Relaxed structures from a DFT study of these cases:
- a 2-atom Ti cluster on bare NiAl(110)
- a single Ti adatom on bare NiAl(110)
- a 3-atom Ti cluster on bare NiAl(110)
- a 4-atom Ti cluster on bare NiAl(110)

They can include metastable forms and reference structures, such as a clean host or a free molecule. Learned potentials proposed many of the starting structures, and made any amorphous part.

A slab (Al32Ni32Ti, net moment 1.9 μB), relaxed in r2SCAN+rVV10 with the first 32 atoms held:
65
Lattice="11.4299 0 0 -5.7149 8.0822 0 0 0 24.6" pbc="T T F"
Al 1.429 0 2
Al 4.286 0 2
Al 7.144 0 2
Al 10.001 0 2
Ni 0 2.021 2
Ni 2.858 2.021 2
Ni 5.715 2.021 2
Ni 8.572 2.021 2
Al -1.429 4.041 2
Al 1.429 4.041 2
Al 4.286 4.041 2
Al 7.144 4.041 2
Ni -2.858 6.062 2
Ni 0 6.062 2
Ni 2.858 6.062 2
Ni 5.715 6.062 2
Ni 0 0 4.021
Ni 2.858 0 4.021
Ni 5.715 0 4.021
Ni 8.572 0 4.021
Al -1.429 2.021 4.021
Al 1.429 2.021 4.021
Al 4.286 2.021 4.021
Al 7.144 2.021 4.021
Ni -2.858 4.041 4.021
Ni 0 4.041 4.021
Ni 2.858 4.041 4.021
Ni 5.715 4.041 4.021
Al -4.286 6.062 4.021
Al -1.429 6.062 4.021
Al 1.429 6.062 4.021
Al 4.286 6.062 4.021
Al 1.429 0 6.024
Al 4.286 0 6.035
Al 7.144 0 6.024
Al 10.001 0 6.035
Ni 0.001 2.024 6.014
Ni 2.853 2.032 6.017
Ni 5.72 2.032 6.017
Ni 8.572 2.024 6.014
Al -1.429 4.041 6.04
Al 1.421 4.041 6.036
Al 7.151 4.041 6.037
Ni -2.858 6.058 6.014
Ni 0.001 6.058 6.014
Ni 2.853 6.051 6.017
Ni 5.72 6.05 6.017
Al 4.286 4.041 6.063
Ni 0.025 0.029 7.934
Ni 8.548 0.029 7.934
Ni -2.883 8.054 7.934
Ni 0.025 8.053 7.934
Ni -2.848 4.042 7.952
Ni -0.009 4.041 7.952
Ni 2.823 4.042 8.031
Ni 5.749 4.041 8.031
Al 4.287 1.938 8.081
Al -1.429 2.026 8.131
Al 1.439 2.02 8.142
Al 7.134 2.02 8.142
Al -1.429 6.057 8.131
Al 1.439 6.063 8.142
Al 4.286 6.145 8.081
Al 7.134 6.062 8.142
Ti 4.286 4.041 9.884

A slab (Al32Ni32Ti, net moment 1.5 μB), relaxed in RPBE with the first 32 atoms held:
65
Lattice="11.4299 0 0 -5.7149 8.0822 0 0 0 24.6" pbc="T T F"
Al 1.429 0 2
Al 4.286 0 2
Al 7.144 0 2
Al 10.001 0 2
Ni 0 2.021 2
Ni 2.858 2.021 2
Ni 5.715 2.021 2
Ni 8.572 2.021 2
Al -1.429 4.041 2
Al 1.429 4.041 2
Al 4.286 4.041 2
Al 7.144 4.041 2
Ni -2.858 6.062 2
Ni 0 6.062 2
Ni 2.858 6.062 2
Ni 5.715 6.062 2
Ni 0 0 4.021
Ni 2.858 0 4.021
Ni 5.715 0 4.021
Ni 8.572 0 4.021
Al -1.429 2.021 4.021
Al 1.429 2.021 4.021
Al 4.286 2.021 4.021
Al 7.144 2.021 4.021
Ni -2.858 4.041 4.021
Ni 0 4.041 4.021
Ni 2.858 4.041 4.021
Ni 5.715 4.041 4.021
Al -4.286 6.062 4.021
Al -1.429 6.062 4.021
Al 1.429 6.062 4.021
Al 4.286 6.062 4.021
Al 1.429 0 6.103
Al 4.286 0.003 6.115
Al 7.144 0 6.104
Ni -0.001 2.024 6.079
Ni 2.855 2.032 6.087
Ni 5.718 2.032 6.087
Ni 8.573 2.024 6.08
Al -1.429 4.041 6.12
Al 1.42 4.041 6.114
Al 4.286 4.041 6.149
Al 7.152 4.041 6.114
Ni -2.856 6.059 6.08
Ni -0.001 6.059 6.079
Ni 2.855 6.051 6.087
Ni 5.718 6.051 6.087
Al 4.286 8.08 6.115
Ni 0.024 0.028 8.087
Ni 8.549 0.028 8.087
Ni -2.845 4.041 8.105
Ni -0.012 4.041 8.104
Ni -2.881 8.055 8.087
Ni 0.024 8.055 8.087
Al 4.286 1.946 8.242
Ni 2.814 4.042 8.213
Ni 5.758 4.041 8.213
Al 4.286 6.137 8.242
Al -1.429 2.025 8.287
Al 1.437 2.019 8.296
Al 7.136 2.019 8.296
Al -1.429 6.058 8.287
Al 1.436 6.064 8.296
Al 7.136 6.064 8.296
Ti 4.286 4.042 10.052

A slab (Al32Ni32Ti2, net moment 3.4 μB), relaxed in r2SCAN+rVV10 with the first 32 atoms held:
66
Lattice="11.4299 0 0 -5.7149 8.0822 0 0 0 24.6" pbc="T T F"
Al 1.429 0 2
Al 4.286 0 2
Al 7.144 0 2
Al 10.001 0 2
Ni 0 2.021 2
Ni 2.858 2.021 2
Ni 5.715 2.021 2
Ni 8.572 2.021 2
Al -1.429 4.041 2
Al 1.429 4.041 2
Al 4.286 4.041 2
Al 7.144 4.041 2
Ni -2.858 6.062 2
Ni 0 6.062 2
Ni 2.858 6.062 2
Ni 5.715 6.062 2
Ni 0 0 4.021
Ni 2.858 0 4.021
Ni 5.715 0 4.021
Ni 8.572 0 4.021
Al -1.429 2.021 4.021
Al 1.429 2.021 4.021
Al 4.286 2.021 4.021
Al 7.144 2.021 4.021
Ni -2.858 4.041 4.021
Ni 0 4.041 4.021
Ni 2.858 4.041 4.021
Ni 5.715 4.041 4.021
Al -4.286 6.062 4.021
Al -1.429 6.062 4.021
Al 1.429 6.062 4.021
Al 4.286 6.062 4.021
Ni 0.049 2.018 5.973
Ni 8.522 2.023 5.983
Al 7.14 4.049 6.041
Al -1.428 4.064 6.028
Ni -2.859 6.066 6.044
Ni 0 6.064 6.04
Ni 2.856 6.058 6.039
Ni 5.715 6.059 6.045
Al 1.424 8.078 6.04
Al 4.287 8.06 6.028
Al 4.289 0.005 6.062
Ni 2.851 2.02 6.05
Ni 5.728 2.021 6.056
Al 1.427 4.045 6.056
Al 4.287 4.037 6.062
Al -4.289 8.076 6.056
Al -1.411 2.021 7.814
Ni 2.848 0.027 7.976
Ni 5.747 0.025 7.979
Ni 2.842 4.015 7.978
Ni 5.741 4.018 7.976
Ni -2.854 4.091 8.027
Ni -0.032 4.081 8.047
Ni 2.857 8.033 8.024
Ni 5.678 8.043 8.05
Al 1.365 2.019 8.201
Al 4.292 2.021 8.159
Al 7.23 2.023 8.238
Al 4.288 6.005 8.176
Al -4.287 6.072 8.165
Al -1.429 6.119 8.177
Al 1.427 6.052 8.164
Ti 9.89 0.629 9.94
Ti -1.533 3.411 9.941

A slab (Al32Ni32Ti2, net moment 3.4 μB), relaxed in r2SCAN+rVV10 with the first 32 atoms held:
66
Lattice="11.4299 0 0 -5.7149 8.0822 0 0 0 24.6" pbc="T T F"
Al 1.429 0 2
Al 4.286 0 2
Al 7.144 0 2
Al 10.001 0 2
Ni 0 2.021 2
Ni 2.858 2.021 2
Ni 5.715 2.021 2
Ni 8.572 2.021 2
Al -1.429 4.041 2
Al 1.429 4.041 2
Al 4.286 4.041 2
Al 7.144 4.041 2
Ni -2.858 6.062 2
Ni 0 6.062 2
Ni 2.858 6.062 2
Ni 5.715 6.062 2
Ni 0 0 4.021
Ni 2.858 0 4.021
Ni 5.715 0 4.021
Ni 8.572 0 4.021
Al -1.429 2.021 4.021
Al 1.429 2.021 4.021
Al 4.286 2.021 4.021
Al 7.144 2.021 4.021
Ni -2.858 4.041 4.021
Ni 0 4.041 4.021
Ni 2.858 4.041 4.021
Ni 5.715 4.041 4.021
Al -4.286 6.062 4.021
Al -1.429 6.062 4.021
Al 1.429 6.062 4.021
Al 4.286 6.062 4.021
Al 1.429 0.022 6.03
Al 9.999 0.007 6.045
Ni -0.001 2.024 6.044
Ni 2.858 2.023 6.04
Ni 5.714 2.018 6.039
Ni 8.573 2.018 6.045
Al 4.284 4.037 6.044
Al 7.144 4.02 6.03
Ni -2.807 6.059 5.975
Ni 5.664 6.065 5.979
Al 4.287 0.004 6.051
Al -1.429 4.035 6.052
Al 1.431 4.045 6.061
Ni -0.008 6.061 6.051
Ni 2.867 6.063 6.053
Al 1.428 8.079 6.061
Al -4.28 6.062 7.813
Ni 0.011 0.044 8.037
Ni 2.84 0.043 8.044
Ni 5.721 3.997 8.035
Ni 8.55 3.999 8.046
Ni -0.012 4.066 7.975
Ni 2.883 4.066 7.978
Ni -0.018 8.058 7.979
Ni 2.878 8.057 7.975
Al -1.428 2.024 8.167
Al 4.286 2.018 8.165
Al 7.146 1.964 8.177
Al 1.429 2.077 8.177
Al -1.499 6.059 8.21
Al 1.43 6.062 8.161
Al 4.359 6.064 8.223
Ti 7.11 4.653 9.934
Ti -4.313 7.47 9.934

A slab (Al32Ni32Ti2, net moment 4.3 μB), relaxed in r2SCAN+rVV10 with the first 32 atoms held:
66
Lattice="11.4299 0 0 -5.7149 8.0822 0 0 0 24.6" pbc="T T F"
Al 1.429 0 2
Al 4.286 0 2
Al 7.144 0 2
Al 10.001 0 2
Ni 0 2.021 2
Ni 2.858 2.021 2
Ni 5.715 2.021 2
Ni 8.572 2.021 2
Al -1.429 4.041 2
Al 1.429 4.041 2
Al 4.286 4.041 2
Al 7.144 4.041 2
Ni -2.858 6.062 2
Ni 0 6.062 2
Ni 2.858 6.062 2
Ni 5.715 6.062 2
Ni 0 0 4.021
Ni 2.858 0 4.021
Ni 5.715 0 4.021
Ni 8.572 0 4.021
Al -1.429 2.021 4.021
Al 1.429 2.021 4.021
Al 4.286 2.021 4.021
Al 7.144 2.021 4.021
Ni -2.858 4.041 4.021
Ni 0 4.041 4.021
Ni 2.858 4.041 4.021
Ni 5.715 4.041 4.021
Al -4.286 6.062 4.021
Al -1.429 6.062 4.021
Al 1.429 6.062 4.021
Al 4.286 6.062 4.021
Ni -0.005 2.021 6.035
Ni 2.863 2.021 6.035
Ni 5.679 2.021 5.984
Ni 8.608 2.021 5.984
Al -1.426 4.043 6.037
Al 4.283 4.043 6.036
Al 7.144 4.056 6.031
Ni -2.855 6.063 6.029
Ni -0.002 6.061 6.029
Ni 2.86 6.061 6.029
Ni 5.712 6.063 6.029
Al -1.432 8.081 6.037
Al 1.429 8.067 6.031
Al 4.29 8.081 6.036
Al 1.429 0.002 6.051
Al 1.429 4.039 6.051
Al 7.144 2.021 7.872
Ni -0.019 0.026 7.958
Ni 2.876 0.026 7.958
Ni -0.019 4.016 7.958
Ni 2.876 4.016 7.958
Ni -2.855 4.089 8.014
Ni 5.711 4.09 8.013
Ni -0.002 8.034 8.014
Ni 2.861 8.034 8.013
Al 1.429 2.021 8.141
Al 1.429 6.002 8.15
Al -4.286 6.122 8.15
Al 4.349 2.021 8.189
Al 9.939 2.021 8.189
Al -1.429 6.062 8.151
Al 4.286 6.062 8.152
Ti 7.147 0.434 9.94
Ti 7.141 3.609 9.94

A slab (Al32Ni32Ti2, net moment 3.6 μB), relaxed in r2SCAN+rVV10 with the first 32 atoms held:
66
Lattice="11.4299 0 0 -5.7149 8.0822 0 0 0 24.6" pbc="T T F"
Al 1.429 0 2
Al 4.286 0 2
Al 7.144 0 2
Al 10.001 0 2
Ni 0 2.021 2
Ni 2.858 2.021 2
Ni 5.715 2.021 2
Ni 8.572 2.021 2
Al -1.429 4.041 2
Al 1.429 4.041 2
Al 4.286 4.041 2
Al 7.144 4.041 2
Ni -2.858 6.062 2
Ni 0 6.062 2
Ni 2.858 6.062 2
Ni 5.715 6.062 2
Ni 0 0 4.021
Ni 2.858 0 4.021
Ni 5.715 0 4.021
Ni 8.572 0 4.021
Al -1.429 2.021 4.021
Al 1.429 2.021 4.021
Al 4.286 2.021 4.021
Al 7.144 2.021 4.021
Ni -2.858 4.041 4.021
Ni 0 4.041 4.021
Ni 2.858 4.041 4.021
Ni 5.715 4.041 4.021
Al -4.286 6.062 4.021
Al -1.429 6.062 4.021
Al 1.429 6.062 4.021
Al 4.286 6.062 4.021
Al 1.43 0.004 6.042
Al 7.143 0.004 6.043
Al 10.001 0.02 6.025
Ni 0.001 2.024 6.032
Ni 2.857 2.018 6.032
Ni 5.716 2.017 6.032
Ni 8.571 2.024 6.032
Al 1.428 4.037 6.043
Al 4.286 4.021 6.025
Al 7.145 4.037 6.043
Ni -2.865 6.062 6.042
Ni 0.007 6.062 6.042
Ni 2.807 6.062 5.969
Ni 5.766 6.062 5.969
Al -1.429 4.045 6.055
Al -1.429 8.079 6.055
Al 4.286 6.062 7.801
Ni -0.013 0.045 8.029
Ni 8.587 0.045 8.03
Ni 2.872 3.997 8.03
Ni 5.702 3.996 8.029
Ni 0.019 4.066 7.964
Ni 8.553 4.066 7.964
Ni -2.877 8.058 7.964
Ni 0.019 8.057 7.964
Al -1.429 6.062 8.144
Al 1.429 2.021 8.151
Al 4.286 1.963 8.162
Al 7.144 2.021 8.151
Al -1.429 2.079 8.162
Al 1.501 6.062 8.198
Al 7.071 6.062 8.199
Ti 4.289 4.646 9.915
Ti 4.289 7.478 9.915

A slab (Al32Ni32Ti2, net moment 2.9 μB), relaxed in RPBE with the first 32 atoms held:
66
Lattice="11.4299 0 0 -5.7149 8.0822 0 0 0 24.6" pbc="T T F"
Al 1.429 0 2
Al 4.286 0 2
Al 7.144 0 2
Al 10.001 0 2
Ni 0 2.021 2
Ni 2.858 2.021 2
Ni 5.715 2.021 2
Ni 8.572 2.021 2
Al -1.429 4.041 2
Al 1.429 4.041 2
Al 4.286 4.041 2
Al 7.144 4.041 2
Ni -2.858 6.062 2
Ni 0 6.062 2
Ni 2.858 6.062 2
Ni 5.715 6.062 2
Ni 0 0 4.021
Ni 2.858 0 4.021
Ni 5.715 0 4.021
Ni 8.572 0 4.021
Al -1.429 2.021 4.021
Al 1.429 2.021 4.021
Al 4.286 2.021 4.021
Al 7.144 2.021 4.021
Ni -2.858 4.041 4.021
Ni 0 4.041 4.021
Ni 2.858 4.041 4.021
Ni 5.715 4.041 4.021
Al -4.286 6.062 4.021
Al -1.429 6.062 4.021
Al 1.429 6.062 4.021
Al 4.286 6.062 4.021
Ni 5.675 2.021 6.03
Ni 8.613 2.021 6.03
Al 1.429 0.005 6.139
Ni -0.008 2.021 6.109
Ni 2.865 2.021 6.109
Al -1.43 4.044 6.124
Al 1.429 4.036 6.139
Al 4.288 4.045 6.124
Al 7.144 4.062 6.102
Ni -2.856 6.066 6.105
Ni -0.001 6.058 6.105
Ni 2.859 6.058 6.105
Ni 5.714 6.066 6.105
Al -1.427 8.079 6.123
Al 1.429 8.061 6.102
Al 4.285 8.079 6.124
Al 7.144 2.021 7.931
Ni 2.886 0.033 8.12
Ni 11.402 0.033 8.12
Ni -0.028 4.008 8.12
Ni 2.885 4.009 8.12
Ni -2.878 4.092 8.192
Ni 5.734 4.092 8.191
Ni 0.02 8.031 8.191
Ni 2.837 8.032 8.191
Al 1.429 2.021 8.298
Al 1.429 5.992 8.326
Al -4.286 6.131 8.326
Al -1.429 6.061 8.3
Al 4.286 6.062 8.299
Al 4.372 2.021 8.385
Al 9.916 2.021 8.384
Ti 7.142 0.643 10.1
Ti 7.139 3.399 10.101

A slab (Al32Ni32Ti3, net moment 4.2 μB), relaxed in r2SCAN+rVV10 with the first 32 atoms held:
67
Lattice="11.4299 0 0 -5.7149 8.0822 0 0 0 24.6" pbc="T T F"
Al 1.429 0 2
Al 4.286 0 2
Al 7.144 0 2
Al 10.001 0 2
Ni 0 2.021 2
Ni 2.858 2.021 2
Ni 5.715 2.021 2
Ni 8.572 2.021 2
Al -1.429 4.041 2
Al 1.429 4.041 2
Al 4.286 4.041 2
Al 7.144 4.041 2
Ni -2.858 6.062 2
Ni 0 6.062 2
Ni 2.858 6.062 2
Ni 5.715 6.062 2
Ni 0 0 4.021
Ni 2.858 0 4.021
Ni 5.715 0 4.021
Ni 8.572 0 4.021
Al -1.429 2.021 4.021
Al 1.429 2.021 4.021
Al 4.286 2.021 4.021
Al 7.144 2.021 4.021
Ni -2.858 4.041 4.021
Ni 0 4.041 4.021
Ni 2.858 4.041 4.021
Ni 5.715 4.041 4.021
Al -4.286 6.062 4.021
Al -1.429 6.062 4.021
Al 1.429 6.062 4.021
Al 4.286 6.062 4.021
Al 4.314 0.007 6.009
Ni 2.862 2.018 6.036
Ni 8.576 2.024 6.039
Al -1.404 4.032 6.011
Ni -2.817 6.061 6.001
Ni -0.011 6.061 6.041
Ni 2.826 6.062 6
Ni 5.695 6.066 5.968
Al 1.411 0.013 6.059
Al 7.137 0.011 6.051
Al 10.009 0.009 6.079
Ni 0 2.005 6.055
Ni 5.718 2.037 6.051
Al 1.421 4.029 6.051
Al 4.297 4.035 6.082
Al 7.126 4.031 6.059
Ni 2.939 0.066 7.945
Ni -2.784 3.982 7.949
Al -4.276 6.064 7.892
Ni 5.689 0.007 7.97
Ni 8.524 0 7.977
Ni -0.025 4.036 7.971
Ni 2.809 4.038 7.978
Al 4.196 6.061 7.98
Al 1.388 6.063 8.148
Al 1.418 2.025 8.181
Al 7.14 2.016 8.181
Al 10.007 1.977 8.172
Al 4.299 2.069 8.169
Ni 5.752 4.08 8.205
Al -1.471 6.061 8.223
Ni -5.684 8.047 8.2
Ti 7.725 4.637 10.039
Ti -3.706 7.505 10.031
Ti 5.698 6.069 10.152

A slab (Al32Ni32Ti3, net moment 3.7 μB), relaxed in r2SCAN+rVV10 with the first 32 atoms held:
67
Lattice="11.4299 0 0 -5.7149 8.0822 0 0 0 24.6" pbc="T T F"
Al 1.429 0 2
Al 4.286 0 2
Al 7.144 0 2
Al 10.001 0 2
Ni 0 2.021 2
Ni 2.858 2.021 2
Ni 5.715 2.021 2
Ni 8.572 2.021 2
Al -1.429 4.041 2
Al 1.429 4.041 2
Al 4.286 4.041 2
Al 7.144 4.041 2
Ni -2.858 6.062 2
Ni 0 6.062 2
Ni 2.858 6.062 2
Ni 5.715 6.062 2
Ni 0 0 4.021
Ni 2.858 0 4.021
Ni 5.715 0 4.021
Ni 8.572 0 4.021
Al -1.429 2.021 4.021
Al 1.429 2.021 4.021
Al 4.286 2.021 4.021
Al 7.144 2.021 4.021
Ni -2.858 4.041 4.021
Ni 0 4.041 4.021
Ni 2.858 4.041 4.021
Ni 5.715 4.041 4.021
Al -4.286 6.062 4.021
Al -1.429 6.062 4.021
Al 1.429 6.062 4.021
Al 4.286 6.062 4.021
Ni -0.032 2.027 6.009
Ni 2.856 2.015 6.019
Ni 5.746 2.026 6.009
Ni 8.572 2.028 6.028
Al 7.158 4.05 6.036
Al -1.442 4.051 6.036
Ni 2.856 6.043 6.038
Ni -2.856 6.074 6.041
Ni -0.003 6.052 6.037
Ni 5.718 6.052 6.032
Al -4.293 8.077 6.045
Al -1.421 8.078 6.043
Al 1.438 8.072 6.034
Al 4.276 8.072 6.034
Al 1.423 4.042 6.059
Al 4.289 4.041 6.062
Ni 2.858 0.023 8.019
Ni 8.574 0.017 7.958
Al 1.327 1.983 8.012
Al 4.388 1.988 8.011
Ni -2.859 4.06 7.969
Ni -0.056 4.073 8.03
Ni 5.773 4.079 8.031
Ni 0.047 8.065 7.952
Ni 5.666 8.059 7.958
Al 1.435 6.084 8.146
Al 4.27 6.08 8.14
Al 7.158 2.031 8.159
Al 9.984 2.032 8.158
Ni 2.848 4.032 8.15
Al -4.276 6.09 8.173
Al -1.431 6.09 8.173
Ti 4.301 3.761 10.046
Ti 2.857 1.618 10.114
Ti 1.406 3.739 10.052

A slab (Al32Ni32Ti3, net moment 4.1 μB), relaxed in r2SCAN+rVV10 with the first 32 atoms held:
67
Lattice="11.4299 0 0 -5.7149 8.0822 0 0 0 24.6" pbc="T T F"
Al 1.429 0 2
Al 4.286 0 2
Al 7.144 0 2
Al 10.001 0 2
Ni 0 2.021 2
Ni 2.858 2.021 2
Ni 5.715 2.021 2
Ni 8.572 2.021 2
Al -1.429 4.041 2
Al 1.429 4.041 2
Al 4.286 4.041 2
Al 7.144 4.041 2
Ni -2.858 6.062 2
Ni 0 6.062 2
Ni 2.858 6.062 2
Ni 5.715 6.062 2
Ni 0 0 4.021
Ni 2.858 0 4.021
Ni 5.715 0 4.021
Ni 8.572 0 4.021
Al -1.429 2.021 4.021
Al 1.429 2.021 4.021
Al 4.286 2.021 4.021
Al 7.144 2.021 4.021
Ni -2.858 4.041 4.021
Ni 0 4.041 4.021
Ni 2.858 4.041 4.021
Ni 5.715 4.041 4.021
Al -4.286 6.062 4.021
Al -1.429 6.062 4.021
Al 1.429 6.062 4.021
Al 4.286 6.062 4.021
Ni -0.022 2.02 5.96
Ni 2.899 2.021 5.993
Ni 5.706 2.021 6.031
Ni 8.54 2.021 5.991
Al 4.315 4.048 6.006
Al 7.136 4.053 6.047
Ni 0.001 6.045 6.045
Ni -2.854 6.066 6.033
Ni 2.861 6.058 6.032
Ni 5.716 6.079 6.045
Al -1.4 8.075 6.006
Al 1.421 8.07 6.046
Al -1.42 4.048 6.078
Al 1.41 4.051 6.057
Al -4.305 8.072 6.057
Al 4.295 8.075 6.078
Al 1.44 2.021 7.879
Ni 2.94 4.105 7.94
Ni -2.774 8.019 7.94
Al 9.907 2.021 7.969
Ni 5.692 4.048 7.962
Ni 8.52 4.043 7.969
Ni -0.023 8.074 7.962
Ni 2.805 8.081 7.969
Al 7.1 2.021 8.137
Ni 0.029 0.04 8.2
Al 4.247 2.02 8.208
Ni 0.029 4 8.197
Al -1.418 6.014 8.16
Al 1.419 6.066 8.17
Al 4.297 6.109 8.16
Al 7.134 6.057 8.171
Ti 2.008 0.581 10.013
Ti 2.009 3.459 10.013
Ti -0.015 2.018 10.133

A slab (Al32Ni32Ti3, net moment 3.5 μB), relaxed in r2SCAN+rVV10 with the first 32 atoms held:
67
Lattice="11.4299 0 0 -5.7149 8.0822 0 0 0 24.6" pbc="T T F"
Al 1.429 0 2
Al 4.286 0 2
Al 7.144 0 2
Al 10.001 0 2
Ni 0 2.021 2
Ni 2.858 2.021 2
Ni 5.715 2.021 2
Ni 8.572 2.021 2
Al -1.429 4.041 2
Al 1.429 4.041 2
Al 4.286 4.041 2
Al 7.144 4.041 2
Ni -2.858 6.062 2
Ni 0 6.062 2
Ni 2.858 6.062 2
Ni 5.715 6.062 2
Ni 0 0 4.021
Ni 2.858 0 4.021
Ni 5.715 0 4.021
Ni 8.572 0 4.021
Al -1.429 2.021 4.021
Al 1.429 2.021 4.021
Al 4.286 2.021 4.021
Al 7.144 2.021 4.021
Ni -2.858 4.041 4.021
Ni 0 4.041 4.021
Ni 2.858 4.041 4.021
Ni 5.715 4.041 4.021
Al -4.286 6.062 4.021
Al -1.429 6.062 4.021
Al 1.429 6.062 4.021
Al 4.286 6.062 4.021
Ni 0 2.026 6.017
Ni 2.823 2.028 5.999
Ni 5.715 2.018 6.014
Ni 8.608 2.028 5.999
Al 1.414 4.05 6.032
Al -1.413 4.05 6.032
Ni 5.715 6.04 6.03
Ni -2.853 6.052 6.026
Ni 0.001 6.076 6.032
Ni 2.853 6.052 6.026
Al -4.296 8.071 6.031
Al -1.436 8.08 6.043
Al 1.437 8.08 6.043
Al 4.296 8.071 6.032
Al 4.279 4.04 6.053
Al 7.151 4.041 6.053
Ni -2.908 8.06 7.949
Ni 2.908 8.06 7.95
Ni 0 0.013 7.952
Ni 5.716 0.024 8.013
Al 4.178 1.983 7.999
Al 7.252 1.984 7.999
Ni -2.799 4.076 8.017
Ni 0.001 4.06 7.958
Ni 2.801 4.076 8.018
Al -1.409 2.03 8.142
Al 1.41 2.03 8.142
Ni 5.714 4.019 8.116
Al -4.298 6.079 8.132
Al 4.299 6.079 8.132
Al -1.422 6.088 8.157
Al 1.422 6.088 8.157
Ti 4.286 3.76 10.036
Ti 7.146 3.764 10.036
Ti 5.715 1.629 10.097

A slab (Al32Ni32Ti3, net moment 3.1 μB), relaxed in RPBE with the first 32 atoms held:
67
Lattice="11.4299 0 0 -5.7149 8.0822 0 0 0 24.6" pbc="T T F"
Al 1.429 0 2
Al 4.286 0 2
Al 7.144 0 2
Al 10.001 0 2
Ni 0 2.021 2
Ni 2.858 2.021 2
Ni 5.715 2.021 2
Ni 8.572 2.021 2
Al -1.429 4.041 2
Al 1.429 4.041 2
Al 4.286 4.041 2
Al 7.144 4.041 2
Ni -2.858 6.062 2
Ni 0 6.062 2
Ni 2.858 6.062 2
Ni 5.715 6.062 2
Ni 0 0 4.021
Ni 2.858 0 4.021
Ni 5.715 0 4.021
Ni 8.572 0 4.021
Al -1.429 2.021 4.021
Al 1.429 2.021 4.021
Al 4.286 2.021 4.021
Al 7.144 2.021 4.021
Ni -2.858 4.041 4.021
Ni 0 4.041 4.021
Ni 2.858 4.041 4.021
Ni 5.715 4.041 4.021
Al -4.286 6.062 4.021
Al -1.429 6.062 4.021
Al 1.429 6.062 4.021
Al 4.286 6.062 4.021
Ni -0.015 2.021 5.999
Ni 2.883 2.021 6.074
Ni 5.705 2.021 6.102
Ni 8.556 2.021 6.058
Al 4.31 4.045 6.083
Al 7.141 4.049 6.133
Al 1.402 4.054 6.141
Ni -2.853 6.063 6.095
Ni 0.001 6.054 6.105
Ni 2.862 6.061 6.095
Ni 5.716 6.07 6.105
Al -4.313 8.07 6.141
Al -1.405 8.079 6.083
Al 1.426 8.075 6.133
Al -1.413 4.051 6.171
Al 4.302 8.073 6.171
Al 1.422 2.021 8.023
Ni 5.685 0.001 8.112
Ni 8.527 0.005 8.136
Al 9.936 2.021 8.094
Ni 5.685 4.04 8.112
Ni 8.527 4.037 8.136
Ni 2.927 4.121 8.072
Ni -2.788 8.003 8.072
Al 7.096 2.021 8.294
Al -1.413 6.01 8.31
Al 7.129 6.049 8.325
Al 1.414 6.075 8.325
Al 4.302 6.114 8.31
Al 4.221 2.021 8.442
Ni 0.032 0.039 8.469
Ni 0.032 4.003 8.47
Ti 2.092 0.623 10.203
Ti 2.092 3.419 10.202
Ti -0.036 2.02 10.33

A slab (Al32Ni32Ti4, net moment 1.5 μB), relaxed in r2SCAN+rVV10 with the first 32 atoms held:
68
Lattice="11.4299 0 0 -5.7149 8.0822 0 0 0 24.6" pbc="T T F"
Al 1.429 0 2
Al 4.286 0 2
Al 7.144 0 2
Al 10.001 0 2
Ni 0 2.021 2
Ni 2.858 2.021 2
Ni 5.715 2.021 2
Ni 8.572 2.021 2
Al -1.429 4.041 2
Al 1.429 4.041 2
Al 4.286 4.041 2
Al 7.144 4.041 2
Ni -2.858 6.062 2
Ni 0 6.062 2
Ni 2.858 6.062 2
Ni 5.715 6.062 2
Ni 0 0 4.021
Ni 2.858 0 4.021
Ni 5.715 0 4.021
Ni 8.572 0 4.021
Al -1.429 2.021 4.021
Al 1.429 2.021 4.021
Al 4.286 2.021 4.021
Al 7.144 2.021 4.021
Ni -2.858 4.041 4.021
Ni 0 4.041 4.021
Ni 2.858 4.041 4.021
Ni 5.715 4.041 4.021
Al -4.286 6.062 4.021
Al -1.429 6.062 4.021
Al 1.429 6.062 4.021
Al 4.286 6.062 4.021
Al 10.002 0.002 6.034
Ni 2.835 2.013 6.01
Ni 5.697 2.039 5.966
Ni 8.604 2.038 6.004
Al 1.432 4.046 6.049
Al -1.388 4.054 5.999
Al 7.126 4.067 6.037
Ni -2.848 6.075 6.043
Ni 0.015 6.074 6.042
Ni 2.856 6.071 6.039
Al -4.306 8.076 6.034
Al 4.305 -0.001 6.094
Al 7.136 0.001 6.061
Ni -0.008 2.017 6.053
Al 4.286 4.055 6.062
Ni 5.707 6.058 6.067
Al 7.138 2.047 7.913
Ni -2.781 4.092 7.906
Ni 11.405 0.004 7.97
Al 4.218 2.043 7.989
Ni -0.008 4.029 7.964
Ni 2.832 4.056 7.977
Ni -2.947 8.075 8.027
Ni 2.891 8.053 8.016
Ni 5.73 4.064 8.116
Al -1.404 6.066 8.132
Al 1.414 2.028 8.165
Al 9.963 2.015 8.217
Al 1.435 6.04 8.175
Al -4.285 6.064 8.193
Al 4.277 6.051 8.18
Ni 5.824 0.017 8.276
Ti 4.205 0.171 9.996
Ti 7.854 3.457 10.025
Ti 7.469 0.603 10.12
Ti 5.628 2.443 10.201
